DFT results

1. amorphous Zr0.7La0.3O1.85–MoS2 monolayer interface: DFT-r2SCAN (remark: a learned potential made the glass; this method failed its lab check) mass density of the insulator 5.411 g/cm3, ε∞ of the gate dielectric 4.270
2. amorphous Zr0.7Zn0.3O1.7 on 4H-SiC: DFT-r2SCAN (remark: a learned potential made the glass) mass density of the insulator 5.289 g/cm3, ε∞ of the gate dielectric 4.337
3. amorphous Tm0.9Nb0.1O1.6–Ge interface: DFT-r2SCAN (remark: a learned potential made the glass; this method failed its lab check) mass density of the insulator 8.626 g/cm3, ε∞ of the gate dielectric 3.927
4. amorphous CaZrO3–Ge interface: DFT-r2SCAN (remark: a learned potential made the glass; this method failed its lab check) mass density of the insulator 4.048 g/cm3, ε∞ of the gate dielectric 3.629
5. amorphous Al0.6Zr0.4O1.03N0.44–GaN interface: DFT-r2SCAN (remark: a learned potential made the glass) mass density of the insulator 4.033 g/cm3, ε∞ of the gate dielectric 4.119
6. amorphous Ca0.6Ga0.4O1.2–MoS2 monolayer interface: DFT-r2SCAN (remark: a learned potential made the glass; this method failed its lab check) mass density of the insulator 3.643 g/cm3, ε∞ of the gate dielectric 3.181
7. amorphous B0.8Ba0.2O1.4–WSe2 monolayer interface: DFT-r2SCAN (remark: a learned potential made the glass; this method failed its lab check) mass density of the insulator 2.740 g/cm3, ε∞ of the gate dielectric 2.285
8. amorphous SiZrO4 on InP: DFT-r2SCAN (remark: a learned potential made the glass; this method failed its lab check) mass density of the insulator 3.390 g/cm3, ε∞ of the gate dielectric 2.972
9. amorphous Si0.8Sr0.2O1.8–SiGe interface: DFT-r2SCAN (remark: a learned potential made the glass; this method failed its lab check) mass density of the insulator 2.600 g/cm3, ε∞ of the gate dielectric 2.250
10. amorphous HfO2–InAlAs2 interface: DFT-r2SCAN (remark: a learned potential made the glass; this method failed its lab check) mass density of the insulator 8.912 g/cm3, ε∞ of the gate dielectric 4.128
11. amorphous Ho0.9Zr0.1O1.13N0.28–GaN interface: DFT-r2SCAN (remark: a learned potential made the glass) mass density of the insulator 8.171 g/cm3, ε∞ of the gate dielectric 4.327
12. amorphous ErScO3–GaN interface: DFT-r2SCAN (remark: a learned potential made the glass) mass density of the insulator 6.274 g/cm3, ε∞ of the gate dielectric 3.896